We ran r2SCAN+rVV10 on YCuZnAs2 in P3m1 and found that its formation energy is -0.81 eV/atom.